First-principles data

We ran hybrid DFT (HSE06) on NaAgFe2S4 (No. 7) and found that its calculated minimum direct band gap is 2.31 eV. We ran hybrid DFT (HSE06) on AgBr (No. 113) and found that its calculated minimum direct band gap is 2.27 eV and its bandgap calculated with spin–orbit coupling (SOC) is 1.95 eV. Experimentally, AgBr (Fm-3m) has a band gap of 2.8 eV (probably from optical gap). Experimentally, AgBr (phase not stated) has a smallest direct gap of 4.44 eV (4.2 K, exciton peak plus binding energy, optical absorption).